{"compound": "Mn5RhPd2", "space_group": "R-3m", "method": "DFT-r2SCAN", "formation energy from the elements [eV atom⁻¹]": -0.34}
{"compound": "LaLuN₂ (lanthanum lutetium nitride)", "space_group": "R3̄m", "method": "DFT-HSE06", "formation energy from the elements [eV atom⁻¹]": -1.53}
{"compound": "Ag1 F4 Xe1", "space_group": "Pmna", "method": "DFT-r2SCAN", "formation energy from the elements [eV atom⁻¹]": -0.94}
{"compound": "UAuSb₂ (uranium gold antimonide)", "space_group": "P4/nmm", "method": "DFT-r2SCAN", "formation energy from the elements [eV atom⁻¹]": -0.49}
{"compound": "Eu2HfO4", "space_group": "P21/c", "method": "DFT-r2SCAN", "formation energy from the elements [eV atom⁻¹]": -3.42}
{"compound": "Cs2RbHgF5", "space_group": "I4/mcm", "method": "DFT-r2SCAN", "formation energy from the elements [eV atom⁻¹]": -2.41}
{"compound": "TlWCl₆ (thallium tungsten chloride)", "space_group": "P4₂/mmc", "method": "r2SCAN+U+rVV10", "formation energy from the elements [eV atom⁻¹]": -1.03}
{"compound": "Cs₂SrH₄ (cesium strontium hydride)", "space_group": "I4/mmm", "method": "DFT-r2SCAN", "formation energy from the elements [eV atom⁻¹]": -0.42}
{"compound": "KBBF (KBe₂(BO₃)F₂)", "method": "DFT-HSE06", "formation energy from the elements [eV atom⁻¹]": -2.95}
{"compound": "Sr₂RhH₅ (strontium rhodium hydride)", "space_group": "I4mm", "method": "DFT-r2SCAN", "formation energy from the elements [eV atom⁻¹]": -0.67}
{"compound": "TmCo₂ScO₆ (thulium cobalt scandium oxide)", "space_group": "Pmn2₁", "method": "DFT-PBE", "formation energy from the elements [eV atom⁻¹]": -2.28}
{"compound": "BiCrSe₃ (bismuth chromium selenide)", "space_group": "Pnma", "method": "r2SCAN+rVV10", "formation energy from the elements [eV atom⁻¹]": -0.64}
{"compound": "Tl(PF6)Ar2", "space_group": "P-3m1", "method": "DFT-r2SCAN", "formation energy from the elements [eV atom⁻¹]": -2.15}
{"compound": "intermetallic KOs₂In₆Sn₃", "space_group": "P6/mmm", "method": "DFT-r2SCAN", "formation energy from the elements [eV atom⁻¹]": -0.06}
{"compound": "CuBe₃S₄ (copper beryllium sulfide)", "space_group": "R3m", "method": "r2SCAN+rVV10", "formation energy from the elements [eV atom⁻¹]": -0.97}
{"compound": "HgZn(SeCN)4", "space_group": "I-4", "method": "DFT-r2SCAN", "formation energy from the elements [eV atom⁻¹]": 0.18}
{"compound": "KCrBr₃ (potassium chromium bromide)", "space_group": "P1̄", "method": "r2SCAN+rVV10", "formation energy from the elements [eV atom⁻¹]": -1.36}
{"compound": "RbAlTiO4", "space_group": "P21/m", "method": "r2SCAN+rVV10", "formation energy from the elements [eV atom⁻¹]": -3.05}
{"compound": "As1 Mn2 Te1 Tl1", "space_group": "Cmcm", "method": "DFT-r2SCAN", "formation energy from the elements [eV atom⁻¹]": -0.42}
{"compound": "Tl₂WO₄ (thallium tungsten oxide)", "space_group": "P3̄m1", "experimental value": "Tl2WO4 (phase not stated): formation enthalpy = -1159 kJ/mol (298 K)", "method": "r2SCAN+rVV10", "formation energy from the elements [eV atom⁻¹]": -1.75}
{"compound": "intermetallic LaNiSn", "space_group": "Pnma", "method": "DFT-PBEsol", "formation energy from the elements [eV atom⁻¹]": -0.65}
{"compound": "KZn₂InF₆ (potassium zinc indium fluoride)", "space_group": "P4/mmm", "method": "DFT-r2SCAN", "formation energy from the elements [eV atom⁻¹]": -2.54}
{"compound": "Cd3Mn2O5", "space_group": "R-3m", "method": "r2SCAN+U", "formation energy from the elements [eV atom⁻¹]": -1.57}
{"compound": "C2 Hg1 N2 Pt1", "space_group": "Aem2", "method": "r2SCAN+rVV10", "formation energy from the elements [eV atom⁻¹]": 0.24}